Computed values

r²SCAN+rVV10 gives TlAl2SbO6 (P-3) a bulk modulus of 55 GPa.